Computed values

LDA gives rhombohedral AuFeC$_2$O$_6$ (space group R$\bar{3}$, #148) (remark: not the ground state) a volume per atom of 10 Å^3/atom.
PBEsol predicts that orthorhombic Y$_3$Sc$_4$GaN$_8$ (space group Pmmm, #47) (-2% uniaxial strain along [100]) has a distance from nitrogen to the furthest atom in its first coordination sphere of 2.383 Å and a mean transverse strain ε$_{trans}$ of 0.445 %.